Computed values

At the r2SCAN+rVV10 level, CsLaMgBr6 in P-31c shows a Vzz(Br) of -8.29 ×10²¹ V/m², a (Vxx − Vyy)/Vzz at the Br site of 0.76, an absolute value of the nuclear quadrupole coupling constant of bromine of 61.8 MHz and a highest zero-field quadrupole resonance frequency of the Br nuclei of 33.8 MHz.
According to r²SCAN, ReCdO4F in #12 has a Vzz(F) of -6.52 ×10²¹ V/m² and a (Vxx − Vyy)/Vzz at the F site of 0.55.
According to r²SCAN, La2GeSi2 in #63 has a Vzz(Ge) of 9.51 ×10²¹ V/m², a (Vxx − Vyy)/Vzz at the Ge site of 0.98, an absolute value of the nuclear quadrupole coupling constant of germanium of 45.1 MHz and a highest zero-field quadrupole resonance frequency of the Ge nuclei of 6.89 MHz.
According to r²SCAN, AgSc3N in #140 has a Vzz(Ag) of -1.27 ×10²¹ V/m², a (Vxx − Vyy)/Vzz at the Ag site of 0.00, a Vzz(N) of 0.09 ×10²¹ V/m², a (Vxx − Vyy)/Vzz at the N site of 0.00, an absolute value of the nuclear quadrupole coupling constant of nitrogen of 0.046 MHz and a highest zero-field quadrupole resonance frequency of the N nuclei of 0.034 MHz.
According to r2SCAN+rVV10, NbScS4 in #12 has a Vzz(Sc) of 1.34 ×10²¹ V/m², a (Vxx − Vyy)/Vzz at the Sc site of 0.75, an absolute value of the nuclear quadrupole coupling constant of scandium of 7.14 MHz, a highest zero-field quadrupole resonance frequency of the Sc nuclei of 1.44 MHz, a Vzz(Nb) of -6.94 ×10²¹ V/m² and a (Vxx − Vyy)/Vzz at the Nb site of 0.56.
At the r²SCAN level, NiYSb in #194 shows a Vzz(Sb) of 0.97 ×10²¹ V/m², a (Vxx − Vyy)/Vzz at the Sb site of 0.00, an absolute value of the nuclear quadrupole coupling constant of antimony of 12.7 MHz and a highest zero-field quadrupole resonance frequency of the Sb nuclei of 3.81 MHz.
According to r²SCAN, ZnHf2Si2 in #12 has a Vzz(Zn) of 3.07 ×10²¹ V/m², a (Vxx − Vyy)/Vzz at the Zn site of 0.42, an absolute value of the nuclear quadrupole coupling constant of zinc of 9.05 MHz and a highest zero-field quadrupole resonance frequency of the Zn nuclei of 2.63 MHz.
At the r²SCAN level, Au6Zn12Ga in R-3 shows a Vzz(Ga) of 10.9 ×10²¹ V/m², a (Vxx − Vyy)/Vzz at the Ga site of 0.00, an absolute value of the nuclear quadrupole coupling constant of gallium of 45.2 MHz and a highest zero-field quadrupole resonance frequency of the Ga nuclei of 22.6 MHz.